At the DFT-r2SCAN level, CaMg2In2 [I4/mmm] shows an atomic volume of 27 Å^3/atom.